With hybrid DFT (HSE06), we obtain for Cs2TaVCl12 in P2/m an E_form of -1.5 eV per atom.
Calculations on a slab cut parallel to the (101) plane of MoCr8 (slab thickness ca. 8 Å, Miller indices {310} in the underlying cubic lattice, Fe substitution at the outermost Cr positions) with DFT-PBEsol yield an average DOS within approximately ±0.2 eV of the Fermi level of 1.119 states/eV per atom, a spin polarisation in the vicinity of the Fermi level of -5.80 % and a maximum local spin moment of 2.220 Bohr magnetons.
With rVV10, we obtain for CoSeBr in C2/m a lowest zone-centre optic mode frequency (negative when imaginary) of 98.99 cm⁻¹.
With EAM (force field), we obtain for Co2Pt4Ni3 (001) in C2/m (slab thickness = 12.8 Å) a surface energy γ of 2.5 J/m2.
With DD-PBE0, we obtain for Zn4S2SeTe in P3m1 a calculated maximum bandgap in the neighbourhood of the Fermi energy of 1.344 eV and a calculated ε(lowest unoccupied) − ε(highest occupied) of 1.344 eV.
With DD-RSH-CAM, we obtain for In substituting for Nb in Ba2LaNbO6 in C2/m (1 in 4) a calculated maximum bandgap in the neighbourhood of the Fermi energy of 3.542 eV and a calculated ε(lowest unoccupied) − ε(highest occupied) of 0.000 eV.
With SevenNet-0 (machine-learned potential), we obtain for Hf-site Au (15-fold site) in Hf5Ge3 in P6_3/mcm (site fraction 1/20) a substitutional energy of 1.0 eV.
Calculations on Sn-site Nb in chalcopyrite zinc tin diphosphide in I-42d (site fraction 1/8) with DFT-PBEsol yield a total spin magnetic moment of the cell of 0.941 Bohr magnetons and a maximum local spin moment of 0.501 Bohr magnetons.
With r2SCAN+SOC, we obtain for In5NAs3Sb (11-20) in R3m (slab thickness = 6.3 Å) an ionization potential (IP) of 5.1 eV.
Calculations on HfSe (100) in I4_1md (slab thickness = 10.6 Å) with DFT (LDA) yield an E_vac − E_CBM of 4.3 eV.
Calculations on Fe3Ni (0001) in R-3m (slab thickness = 5.7 Å) with hybrid DFT (HSE06) yield an average DOS within approximately ±0.2 eV of the Fermi level of 0.188 states/eV per atom, a spin polarisation in the vicinity of the Fermi level of -7.04 % and a maximum local spin moment of 3.339 Bohr magnetons.
Calculations on Al substituting for Ga in Nb2GaC MAX phase in P63/mmc (1 in 8) with TM (remark: doubtful: it includes the strain energy of another functional's geometry) yield a substitutional energy of 0.2 eV.
With DFT (r2SCAN), we obtain for CdSn2As2 (11-20) in R-3m (slab thickness = 6.1 Å) an ionization potential (IP) of 4.3 eV.
With DFT (r2SCAN), we obtain for Bi substituting for In (4-fold site) in Pt3In7 in Im-3m (1 in 28) an a-axis length of 9.525 angstrom, an average distance from the dopant site to its 4 nearest neighbors of 2.859 angstrom and a relative change in volume per atom of 0.685 %.
With DFT (r2SCAN), we obtain for a slab cut parallel to the (110) plane of Ti4CuZn (~10 Å thick, outermost Cu replaced by Ag) a magnetic moment of 0.4 μ_B/atom.
With LDA+U, we obtain for CaFeGaO4 in Cmcm a maximum local spin moment of 4.069 Bohr magnetons.